First-principles data

Within a mean-field microkinetic model on r²SCAN+rVV10//rev-vdW-DF2 (worse than guessing on published processes), the RuO4/NH3 thermal ALD process for Ru on Ru(10-15) (doses: 10 Pa for 2 s then 100 Pa for 10 s, with 5 s purges) (remark: this model missed its lab check; every site acts as a step edge in the model; self-limited growth) is found to have a net growth per cycle (GPC) of Ru at 300 °C of 4.3 atoms/nm² and a net growth per cycle (GPC) of Ru at 400 °C of 4.1 atoms/nm².